DFT results

Ag6Ge2O7 in P21; DFT (r2SCAN); electron density of states mass: 0.49 m_e; effective density of conduction states at 300 K: 8.5e+18 per cm³; distance to the next conduction band: 0.51 eV; hole mass: 7.8 m_e; hole density of states mass: 6.4 m_e; effective density of valence states at 300 K: 4.1e+20 per cm³
WCaON2 in #26; DFT (r2SCAN); mean Bader charge (Ca): 1.58 e; mean Bader charge (W): 2.68 e; mean Bader charge (O): -1.29 e; mean Bader charge (N): -1.48 e
Eu(BF4)2 in C2/m; DFT (r2SCAN); field gradient Vzz (Eu): -13.7 ×10²¹ V/m²; field gradient's asymmetry (Eu): 0.71; quadrupole coupling size (Eu): 299 MHz; highest NQR line (Eu): 83.0 MHz; field gradient Vzz (B): 0.097 ×10²¹ V/m²; field gradient's asymmetry (B): 0.88
Ga3Ni5 in #55; DFT (r2SCAN); unscreened plasma energy of free electrons: 3.35 eV; least unscreened plasma energy over polarisations: 3.19 eV; lowest plasmon: 17.31 eV; plasmonic quality −ε1/ε2 at 633 nm: 0.52; sunlight absorbed by an opaque piece: 37 %; daylight through a 10 nm film: 30 %